DFT-PBE predicts that Al4As3Sb [R3m] (at 4 GPa) has a lowest optical phonon at the zone centre (negative if imaginary) of 44.43 cm⁻¹.
PET-OMat-S (machine-learned potential) predicts that MnCoNi6 [Pmm2] has a lowest optical phonon at the zone centre (negative if imaginary) of 135.0 cm⁻¹.
MACE-MPA-0 (machine-learned potential) predicts that Zr5CuPb3 [P63/mcm] (under 1 GPa pressure) has a lowest optical phonon at the zone centre (negative if imaginary) of 26.93 cm⁻¹.
PET-OMat-S (machine-learned potential) gives W3MoGeSi7 [Imm2] a lowest optical phonon at the zone centre (negative if imaginary) of 145.9 cm⁻¹.
PET-OMat-S (machine-learned potential) predicts that Ca2Cd2AlAs [P-6] has a lowest optical phonon at the zone centre (negative if imaginary) of 63.68 cm⁻¹.
DFT-PBE gives Ga2PAs [P3m1] a lowest optical phonon at the zone centre (negative if imaginary) of 51.67 cm⁻¹.
PET-OMat-S (machine-learned potential) predicts that a sheet of RhO2 (strained -2% along both in-plane axes) has a lowest optical phonon at the zone centre (negative if imaginary) of 476.3 cm⁻¹.
DFT-PBEsol predicts that In2GaSb3 [P3m1] has a lowest optical phonon at the zone centre (negative if imaginary) of 30.22 cm⁻¹.